DFT (r2SCAN) run on Ta₂IrGa₃ (P6₃/mmc) finished: absorptive part of the interband relative permittivity at 0.5 eV = 74, absorptive part of the interband relative permittivity at 0.75 eV = 40, absorptive part of the interband relative permittivity at 1 eV = 32, absorptive part of the interband relative permittivity at 1.25 eV = 27, absorptive part of the interband relative permittivity at 1.5 eV = 22, absorptive part of the interband relative permittivity at 2 eV = 18
DFT (r2SCAN) run on Nb₁₄WAl (P4/mmm) finished: absorptive part of the interband relative permittivity at 3 eV = 18, absorptive part of the interband relative permittivity at 5 eV = 17
DFT (r2SCAN) run on BaInGa (P4/nmm) finished: absorptive part of the interband relative permittivity at 3 eV = 15, absorptive part of the interband relative permittivity at 5 eV = 4.1
DFT (r2SCAN) run on CaMg₅ (F4̄3m) finished: absorptive part of the interband relative permittivity at 0.5 eV = 152, absorptive part of the interband relative permittivity at 0.75 eV = 78, absorptive part of the interband relative permittivity at 1 eV = 64, absorptive part of the interband relative permittivity at 1.25 eV = 39, absorptive part of the interband relative permittivity at 1.5 eV = 22, absorptive part of the interband relative permittivity at 2 eV = 7.9
DFT (r2SCAN) run on SrAu2ZnAl (I-4m2) finished: absorptive part of the interband relative permittivity at 3 eV = 5.6, absorptive part of the interband relative permittivity at 5 eV = 4.6
r2SCAN+rVV10 run on Sr₂IrC (Immm) finished: absorptive part of the interband relative permittivity at 3 eV = 4.3, absorptive part of the interband relative permittivity at 5 eV = 3.3
DFT (r2SCAN) run on Ca2Mg3Zn4 (Cmce) finished: absorptive part of the interband relative permittivity at 3 eV = 6.8, absorptive part of the interband relative permittivity at 5 eV = 3.2
DFT (r2SCAN) run on Mg3Pd5Ag (P63/mcm) finished: absorptive part of the interband relative permittivity at 3 eV = 8.9, absorptive part of the interband relative permittivity at 5 eV = 3.7
DFT (r2SCAN) run on Sc₃ZnC (Imma) finished: absorptive part of the interband relative permittivity at 0.5 eV = 20, absorptive part of the interband relative permittivity at 0.75 eV = 13, absorptive part of the interband relative permittivity at 1 eV = 17, absorptive part of the interband relative permittivity at 1.25 eV = 18, absorptive part of the interband relative permittivity at 1.5 eV = 18, absorptive part of the interband relative permittivity at 2 eV = 14
DFT (r2SCAN) run on Ba2Ag5Al4Ge (Amm2) finished: absorptive part of the interband relative permittivity at 3 eV = 15, absorptive part of the interband relative permittivity at 5 eV = 4.7
DFT (r2SCAN) run on LaScGe₃ (P6₃/mmc) finished: absorptive part of the interband relative permittivity at 0.5 eV = 18, absorptive part of the interband relative permittivity at 0.75 eV = 16, absorptive part of the interband relative permittivity at 1 eV = 29, absorptive part of the interband relative permittivity at 1.25 eV = 27, absorptive part of the interband relative permittivity at 1.5 eV = 21, absorptive part of the interband relative permittivity at 2 eV = 19
r2SCAN+rVV10 run on Y₈SiBi₃Te₄ (R3̄m) finished: absorptive part of the interband relative permittivity at 0.5 eV = 1.7, absorptive part of the interband relative permittivity at 0.75 eV = 2.0, absorptive part of the interband relative permittivity at 1 eV = 1.5, absorptive part of the interband relative permittivity at 1.25 eV = 2.3, absorptive part of the interband relative permittivity at 1.5 eV = 5.1, absorptive part of the interband relative permittivity at 2 eV = 9.0
DFT (r2SCAN) run on Ta2NbRu3 (Pmma) finished: absorptive part of the interband relative permittivity at 3 eV = 30, absorptive part of the interband relative permittivity at 5 eV = 16
DFT (r2SCAN) run on TiFeRhSn (F-43m) finished: absorptive part of the interband relative permittivity at 0.5 eV = 51, absorptive part of the interband relative permittivity at 0.75 eV = 35, absorptive part of the interband relative permittivity at 1 eV = 23, absorptive part of the interband relative permittivity at 1.25 eV = 23, absorptive part of the interband relative permittivity at 1.5 eV = 26, absorptive part of the interband relative permittivity at 2 eV = 16
DFT (r2SCAN) run on Pd₂CuGa (P4/mmm) finished: absorptive part of the interband relative permittivity at 0.5 eV = 50, absorptive part of the interband relative permittivity at 0.75 eV = 74, absorptive part of the interband relative permittivity at 1 eV = 65, absorptive part of the interband relative permittivity at 1.25 eV = 38, absorptive part of the interband relative permittivity at 1.5 eV = 25, absorptive part of the interband relative permittivity at 2 eV = 19
DFT (r2SCAN) run on La₂Cu₆P₅ (I4/mmm) finished: absorptive part of the interband relative permittivity at 0.5 eV = 76, absorptive part of the interband relative permittivity at 0.75 eV = 36, absorptive part of the interband relative permittivity at 1 eV = 25, absorptive part of the interband relative permittivity at 1.25 eV = 13, absorptive part of the interband relative permittivity at 1.5 eV = 10, absorptive part of the interband relative permittivity at 2 eV = 8.4
DFT (r2SCAN) run on Hf₃NiAu₂Al₃ (P6̄2m) finished: absorptive part of the interband relative permittivity at 0.5 eV = 37, absorptive part of the interband relative permittivity at 0.75 eV = 41, absorptive part of the interband relative permittivity at 1 eV = 46, absorptive part of the interband relative permittivity at 1.25 eV = 37, absorptive part of the interband relative permittivity at 1.5 eV = 26, absorptive part of the interband relative permittivity at 2 eV = 21
DFT (r2SCAN) run on MgZrGaAl (Pmmm) finished: absorptive part of the interband relative permittivity at 0.5 eV = 19, absorptive part of the interband relative permittivity at 0.75 eV = 19, absorptive part of the interband relative permittivity at 1 eV = 18, absorptive part of the interband relative permittivity at 1.25 eV = 16, absorptive part of the interband relative permittivity at 1.5 eV = 17, absorptive part of the interband relative permittivity at 2 eV = 20
DFT (r2SCAN) run on Zr4ZnGeC2 (P-6m2) finished: absorptive part of the interband relative permittivity at 0.5 eV = 64, absorptive part of the interband relative permittivity at 0.75 eV = 46, absorptive part of the interband relative permittivity at 1 eV = 40, absorptive part of the interband relative permittivity at 1.25 eV = 23, absorptive part of the interband relative permittivity at 1.5 eV = 14, absorptive part of the interband relative permittivity at 2 eV = 17
DFT (r2SCAN) run on BaAuGe (P2₁3) finished: absorptive part of the interband relative permittivity at 3 eV = 18, absorptive part of the interband relative permittivity at 5 eV = 5.2
DFT (r2SCAN) run on CaRhIn₆ (P4/mmm) finished: absorptive part of the interband relative permittivity at 3 eV = 13, absorptive part of the interband relative permittivity at 5 eV = 5.0
DFT (r2SCAN) run on Nb2MnRh3 (Cmmm) finished: absorptive part of the interband relative permittivity at 0.5 eV = 52, absorptive part of the interband relative permittivity at 0.75 eV = 44, absorptive part of the interband relative permittivity at 1 eV = 36, absorptive part of the interband relative permittivity at 1.25 eV = 34, absorptive part of the interband relative permittivity at 1.5 eV = 35, absorptive part of the interband relative permittivity at 2 eV = 35
DFT (r2SCAN) run on MnAuSb (F4̄3m) finished: absorptive part of the interband relative permittivity at 0.5 eV = 9.1, absorptive part of the interband relative permittivity at 0.75 eV = 25, absorptive part of the interband relative permittivity at 1 eV = 26, absorptive part of the interband relative permittivity at 1.25 eV = 22, absorptive part of the interband relative permittivity at 1.5 eV = 21, absorptive part of the interband relative permittivity at 2 eV = 21
DFT (r2SCAN) run on Sr2Pd6SiSb (C2/m) finished: absorptive part of the interband relative permittivity at 0.5 eV = 52, absorptive part of the interband relative permittivity at 0.75 eV = 33, absorptive part of the interband relative permittivity at 1 eV = 20, absorptive part of the interband relative permittivity at 1.25 eV = 17, absorptive part of the interband relative permittivity at 1.5 eV = 15, absorptive part of the interband relative permittivity at 2 eV = 16